DFT results

Task: estimate the SCAN+rVV10 result for VW2S4Se2 (space group P3m1) (nonmagnetic calculation).
Answer: average DOS within approximately ±0.4 eV of the Fermi level 0.257 states/eV per atom